Calculated properties

At the DFT-r2SCAN level, DyAuIn (P-62m) shows a heat of formation of -0.9 eV/atom.
At the DFT-HSE06 level, PtSeS (P21/m) shows a theoretical direct band gap of 1.18 eV, a theoretical band gap with SOC of 0.73 eV and a theoretical minimum direct band gap with spin-orbit coupling of 1.21 eV.
According to DFT-r2SCAN, MgGeTeO₆ (P-31c) has a bulk-to-shear modulus ratio of 1.75, a longitudinal speed of sound of 6.68 km/s, a transverse acoustic velocity of 3.80 km/s, an average elastic wave velocity vm of 4.23 km/s, a characteristic Debye temperature Θ of 569 K and a minimum lattice thermal conductivity of 1.6 W m-1 K-1.
According to r2SCAN+rVV10, VTlRb₂Se₄ (I-42m) has an energy spacing of the two uppermost valence bands of 0.03 eV.